Simulation summary

When a two-dimensional (2D) nanosheet of monoclinic Pt<sub>2</sub>SSe<sub>7</sub>Sn<sub>2</sub> (Cm) (1L) is calculated with HSE06, the electron effective mass is 0.45 m_e.
When tetragonal ordered CdSe<sub>0.6</sub>Te<sub>0.4</sub>(100) (I-4m2) (6.6 Å slab) is calculated with PBEsol, the electron affinity is 4.1 eV.
We ran PBEsol on Pb2UCoO6 (Fm-3m) and found that its highest zone-centre vibration of the computed cell is 685.4 cm⁻¹.
When MgYNiCu (F-43m) is calculated with SevenNet-l3i5 (machine-learned potential) (remark: without LO-TO splitting), the highest zone-center phonon is 234 cm-1.
We ran HISS on the (100) facet of tetragonal francium silver gold chloride (Fr<sub>2</sub>AgAuCl<sub>6</sub>) (I4/mmm) (14.5 Å slab) and found that its calculated smallest direct gap is 2.639 eV.
When monoclinic tantalum niobium carbide (TaNb<sub>3</sub>C<sub>5</sub>) (Cm) is calculated with PBEsol, the formation energy is -0.1 eV/atom.
We ran PET-OMAD-S (machine-learned potential) on hexagonal intermetallic LaPdHg (P-62m) and found that its formation energy is -0.8 eV/atom.
When the (10-10) facet of hexagonal strontium platinum gallium germanide (Sr<sub>3</sub>PtGa<sub>3</sub>Ge<sub>2</sub>) (P-62m) (6.2 Å slab) is calculated with PBEsol, the calculated band gap is 0.0 eV.
When neutral Au<sub>Pd</sub> (4-fold site) in tetragonal intermetallic Ba<sub>2</sub>Pd<sub>3</sub>AuSn<sub>4</sub> (P-4m2) (30-atom simulation cell) is calculated with r2SCAN, the density of states within about 0.4 eV of the Fermi level is 0.490 states/eV per atom.
We ran OFR2 on orthorhombic intermetallic Ba<sub>2</sub>Sr<sub>6</sub>Mg (Immm) and found that its density of states within about 0.4 eV of the Fermi level is 1.294 states/eV per atom.
We ran PBEsol on Br<sub>F</sub> in trigonal potassium silver zirconium fluoride (KAgZrF<sub>6</sub>) (P312) (8.33% Br substitution) and found that its lattice constant c is 5.603 Å, its mean distance from the doped site to its nearest neighbour is 2.491 Å and its change in volume per atom is 5.459 %.
We ran r²SCAN+rVV10 on monoclinic intermetallic Ti<sub>5</sub>Co<sub>6</sub>Ni (C2/m) and found that its density of states within about 0.4 eV of the Fermi level is 0.731 states/eV per atom.